Computed values

MoSn2La12SrO24 in P-1, #2
functional: r²SCAN
remark: the magnetic order is undecided
maximum magnetic moment on an individual atom: 2.16 μ_B
saturation magnetization: 0.07 T
lowest energy among non-FM spin configurations, referenced to FM: 0.0 meV per magnetic atom